Calculated properties

* NbZrHf₂S₈ (Pm), freestanding sheet, 1L: rVV10 density of states within about 0.2 eV of the Fermi level 0.373 states/eV per atom
* RhAsTe(100) slab (Pca2₁), slab thickness = 9.2 Å: GGA-PBEsol surface energy 1.0 J/m²
* LaHfAu2Ga2 (P-6m2), (11-20) surface, 6.7 Å film: HSE12s work function 4.0 eV
* Na4In3RhSe8 (R-3m): GGA-PBEsol (remark: doubtful) static dielectric constant 19